First-principles data

Ba3InSb2O9 in P-3m1 by r2SCAN => mean Bader effective charge QB of Ba 1.60 e, mean Bader effective charge QB of In 1.95 e, mean Bader effective charge QB of Sb 2.74 e, mean Bader effective charge QB of O -1.36 e